| formula | space group | system | method | result | expt. |
|---|---|---|---|---|---|
| alpha-quartz SiO2 | P3221 | - | DFT (LDA) | mean high-frequency relative permittivity 2.455 | electronic permittivity = 2.4 (α-quartz) |
| Mg4CdZnAs4 | Pm | -1% biaxial strain in the (100) plane | DFT-PBEsol | volume 20 A^3/atom | - |
| Li$_{2}$H$_{2}$SbCl | Pm | - | PET-OMat-S (machine-learned potential) | volume 19 A^3/atom | - |
| cubic aluminum antimonide | - | +3% biaxial strain parallel to (111), zero out-of-plane strain | DFT-PBEsol | theoretical smallest valence-to-conduction band gap at the same k-point 0.855 eV | unstrained AlSb (zincblende, F-43m): smallest direct gap = 2.4 eV |